Computed values

According to PBEsol, hexagonal As<sub>2</sub>NiY<sub>2</sub> (space group P6<sub>3</sub>/mmc) has a density of states within about 0.4 eV of the Fermi energy of 0.330 states/eV per atom.

At the r²SCAN+SOC level, Al<sub>Si</sub> (6-fold site) in triclinic Au<sub>3</sub>Si<sub>2</sub>Sr (space group P-1) (1-in-8 replacement) shows a density of states within about 0.4 eV of the Fermi energy of 0.343 states/eV per atom.

According to vdW-DF-cx, cubic Al<sub>2</sub>Ni (space group Fm-3m) has a density of states within about 0.4 eV of the Fermi energy of 0.447 states/eV per atom.

According to optB88-vdW, Sb<sub>Si</sub> (6-fold site) in hexagonal MoSiTa (space group P-62m) (1-in-9 replacement) has a density of states within about 0.4 eV of the Fermi energy of 0.370 states/eV per atom.

According to TPSS, Cr23C6 (space group Fm-3m) has a density of states within about 0.4 eV of the Fermi energy of 0.842 states/eV per atom.

According to HSE06, neutral Cu<sub>i</sub> in hexagonal C<sub>3</sub>MoSi<sub>2</sub> (space group P6<sub>3</sub>mc) (cell size N<sub>atoms</sub> = 48) has a density of states within about 0.4 eV of the Fermi energy of 0.239 states/eV per atom.

According to PBEsol, neutral H<sub>i</sub> in orthorhombic CoNiSi<sub>4</sub> (space group Pmmn) (cell size N<sub>atoms</sub> = 24) has a density of states within about 0.4 eV of the Fermi energy of 0.158 states/eV per atom.

At the SCAN+rVV10 level, W<sub>Ti</sub> in hexagonal Ir<sub>2</sub>Sn<sub>3</sub>Ti<sub>3</sub> (space group P-62m) (1-in-9 replacement) (remark: doubtful: the average over energy may be far from the value at the Fermi level itself, and can even change the other way) shows a density of states within about 0.4 eV of the Fermi energy of 0.644 states/eV per atom.

At the PBEsol level, Ta<sub>V</sub> (next to 8 Mo and 6 V) in orthorhombic MoV (space group Pmmn) (6.25% Ta doping) shows a density of states within about 0.4 eV of the Fermi energy of 0.839 states/eV per atom.

At the mBEEF level, Bi substituting for Sb (4-fold site) in BaPd2Sb2 (space group P4/nmm) (1 in 12) shows a density of states within about 0.4 eV of the Fermi energy of 0.500 states/eV per atom.

According to r²SCAN, orthorhombic CaLa<sub>2</sub>Mg<sub>3</sub>Pt<sub>4</sub> (space group C222) has a density of states within about 0.4 eV of the Fermi energy of 0.503 states/eV per atom and a mixing enthalpy with respect to I4/mmm Mg<sub>2</sub>LaPt<sub>2</sub> and I4/mmm Ca<sub>2</sub>LaPt<sub>2</sub> of 11.48 meV atom⁻¹.

According to revTPSS, monoclinic CoNi<sub>2</sub>PdSi<sub>4</sub> (space group Pm) has a density of states within about 0.4 eV of the Fermi energy of 0.286 states/eV per atom.

According to OFR2, neutral Zr<sub>Mo</sub> (site 3 of 3) in trigonal Mo<sub>3</sub>N<sub>6</sub>TiZr<sub>2</sub> (space group P312) (cell size N<sub>atoms</sub> = 36) has a density of states within about 0.4 eV of the Fermi energy of 0.374 states/eV per atom.

According to PBEsol, neutral V<sub>S</sub> in rhombohedral LaS<sub>2</sub>Y (space group R-3m) (cell size N<sub>atoms</sub> = 28) has a density of states within about 0.4 eV of the Fermi energy of 0.504 states/eV per atom.

At the HISS level, tetragonal CuMgPd<sub>2</sub> (space group P4/mmm) shows a density of states within about 0.4 eV of the Fermi energy of 0.184 states/eV per atom.

At the SCAN level, orthorhombic CuGeTi (space group Pnma) shows a density of states within about 0.4 eV of the Fermi energy of 0.577 states/eV per atom.

According to SOGGA, Nb<sub>W</sub> in rhombohedral Ca<sub>2</sub>FeO<sub>6</sub>W (space group R3) (1-in-4 replacement) has a density of states within about 0.4 eV of the Fermi energy of 0.278 states/eV per atom, a spin polarisation of the electronic states near the Fermi level of -99.50 %, a cell spin magnetic moment of 17 μ_B and a highest spin magnetic moment among all atomic sites of 3.704 μ_B.

At the r²SCAN level, Sc<sub>Ni</sub> in fluorite-type NiSi<sub>2</sub> (1-in-8 replacement) shows a density of states within about 0.4 eV of the Fermi energy of 0.303 states/eV per atom.

At the HSE06 level, a neutral Te-on-In antisite (site 2 of 2) in In3Ga2Te5 (space group C2/m) (30-atom cell) shows a density of states within about 0.4 eV of the Fermi energy of 0.369 states/eV per atom.

At the HSEsol level, rhombohedral ScSe<sub>8</sub>Zr<sub>4</sub> (space group R-3m) shows a density of states within about 0.4 eV of the Fermi energy of 0.338 states/eV per atom.

At the PBEsol level, cubic ordered In<sub>0.75</sub>Ga<sub>0.25</sub>P (space group Pm-3m) shows a density of states within about 0.4 eV of the Fermi energy of 0.456 states/eV per atom.

At the HSE06 level, Co<sub>Rh</sub> in orthorhombic CaGe<sub>4</sub>Rh<sub>4</sub>Y (space group Cmmm) (1-in-12 replacement) shows a density of states within about 0.4 eV of the Fermi energy of 0.305 states/eV per atom.

According to vdW-DF2, monoclinic CoIrRu<sub>16</sub> (space group C2/m) has a density of states within about 0.4 eV of the Fermi energy of 1.125 states/eV per atom.

According to PBEsol, a neutral Ca-on-Zn antisite in CaZnGa3 (space group I-4m2) (25-atom cell) has a density of states within about 0.4 eV of the Fermi energy of 0.255 states/eV per atom.

According to LDA, Pb<sub>Si</sub> in tetragonal CoRhSi<sub>2</sub>Sr<sub>2</sub> (space group P-4m2) (25% Pb doping) has a density of states within about 0.4 eV of the Fermi energy of 0.641 states/eV per atom.

According to PBEsol, Cu<sub>Ag</sub> in monoclinic AgGaLa<sub>6</sub> (space group C2/m) (1-in-4 replacement) has a density of states within about 0.4 eV of the Fermi energy of 1.206 states/eV per atom.

According to PBEsol, neutral V<sub>B</sub> in cubic BCo<sub>3</sub>Sn (space group Pm-3m) (cell size N<sub>atoms</sub> = 35) has a density of states within about 0.4 eV of the Fermi energy of 0.833 states/eV per atom, a spin polarisation of the electronic states near the Fermi level of -9.11 %, a cell spin magnetic moment of 3.551 μ_B and a highest spin magnetic moment among all atomic sites of 0.512 μ_B.

According to optB88-vdW, neutral Cu<sub>i</sub> in monoclinic S<sub>7</sub>SeTaW<sub>3</sub> (space group Pm) (cell size N<sub>atoms</sub> = 24) has a density of states within about 0.4 eV of the Fermi energy of 0.138 states/eV per atom.

At the LDA level, rhombohedral Se<sub>2</sub>Ta (space group R-3m) shows a density of states within about 0.4 eV of the Fermi energy of 0.501 states/eV per atom.

According to optB86b-vdW, rhombohedral MgRh<sub>4</sub>Zr<sub>3</sub> (space group R-3m) has a density of states within about 0.4 eV of the Fermi energy of 0.783 states/eV per atom.

At the HSE06 level, tetragonal Al<sub>5</sub>Ca<sub>2</sub>Ga<sub>2</sub> (space group P4/mmm) shows a density of states within about 0.4 eV of the Fermi energy of 0.277 states/eV per atom.

According to r²SCAN, tetragonal GaIr<sub>6</sub>Ru (space group P4/mmm) has a density of states within about 0.4 eV of the Fermi energy of 0.652 states/eV per atom.